{"formula": "low-density amorphous structure of InGaZnO4 at 5.53 grams per cubic centimetre", "case": "9 non-hydroxyl O atoms (those within 4 Å of the defect) at interstitial H (charge +1; as a hydroxyl; nearest metals In at 2.6 Å, In at 2.6 Å, Ga at 2.8 Å, Zn at 3.1 Å and In at 3.1 Å)", "xc": "r2SCAN meta-GGA", "remark": "not checked against measurements; a learned potential made the glass; includes a lasting rearrangement of the glass; without the cell's charged background, about 0.2 eV higher per unit of positive charge", "mean O 1s binding energy shift in the initial-state approximation, relative to the same atoms without the defect [eV]": -0.03}